Computed values

PBE+D3 predicts that monoclinic Mg4Se3Te [Cm] (-1.5% biaxial strain in the (001) plane ({10-11} of the parent hexagonal lattice)) has a theoretical widest gap near the Fermi level of 2.106 eV and a theoretical gap between filled and empty levels of 2.106 eV.
DFT-LDA predicts that a sheet of Janus PtSSe [P3m1] (2 layers) (remark: doubtful) has an electron affinity of 5.6 eV.
PBE+D3 predicts that cubic Ga4As3P [P-43m] has a bulk modulus of 73 GPa.
DFT (PBEsol) predicts that WC-type molybdenum phosphide (11-20) (thickness t = 8.0 Å) has a work function of 4.6 eV.
r2SCAN+rVV10 predicts that orthorhombic Mo3WSi8 (010) [Immm] (thickness t = 11.7 Å) (remark: doubtful: it includes the strain energy of another functional's geometry) has a surface energy of 2.8 J/m².
PW91 predicts that tetragonal HfZrN2 (110) [P4/mmm] (thickness t = 11.3 Å) has a density of states within about 0.2 eV of the Fermi level of 0.320 states/eV per atom.
DFT-LDA predicts that L10 MgIn (110) (thickness t = 4.6 Å) (remark: doubtful: it includes the strain energy of another functional's geometry) has a surface energy of 0.7 J/m².
WC predicts that a (0001) slab of gadolinium oxide (Gd2O3) (~12 Å thick, outermost O replaced by Se) has a net magnetic moment of 2.8 μB per atom.
DFT (PBEsol) predicts that tetragonal Mg2CdZnO4 (110) [P4mm] (thickness t = 11.0 Å) has a theoretical smallest direct gap of 1.790 eV.
HSE06 hybrid DFT predicts that the point defect F_{O} (next to 2 Fe) in tetragonal barium iron niobate (Ba2FeNbO6) [P4/mmm] (with 16.7% fluorine) (remark: not the ground state) has a net spin moment of the cell of 4.123 μB and a largest spin moment on one atom of 3.778 μB.
r2SCANh predicts that the point defect P_{O} (site 3 of 4) in monoclinic BST50 (BaSrTi2O6) [Cm] (with 16.7% phosphorus) (remark: doubtful) has a net spin moment of the cell of 1 μB.
HSE06 hybrid DFT predicts that the (110) surface of CuAsN2 [I-42d] (9.6 Å film) has an ionization potential of 5.8 eV.
DFT (PBE) gives rhombohedral Sn2SiC (11-20) [R3m] (thickness t = 3.8 Å) (remark: doubtful: it includes the strain energy of another functional's geometry) a surface energy of 0.5 J/m².
SevenNet-0 (machine-learned potential) gives monoclinic Pd3Sb4 [C2/m] a shear modulus (Hill average) of 11.47 GPa, a Young's modulus (Hill average) of 32.92 GPa, a highest zone-centre vibration of the computed cell of 147.2 cm⁻¹, a Poisson's ratio (Hill average) of 0.435, a longitudinal speed of sound in a polycrystal of 3.382 km/s and a transverse speed of sound in a polycrystal of 1.150 km/s.
DFT (PBEsol) predicts that the point defect Si_{Ge}⁰ in hexagonal Ge3Si3N8 [P-6] (28-site supercell, all Δμ = 0 relative to the elemental phases) has a formation energy of -2.4 eV.
DFT-LDA predicts that the point defect As_{S} in trigonal Cd3SSe2 [P-3m1] (on 1 of 4 sublattice sites) (remark: doubtful) has a density of states within about 0.4 eV of the Fermi level of 0.274 states/eV per atom.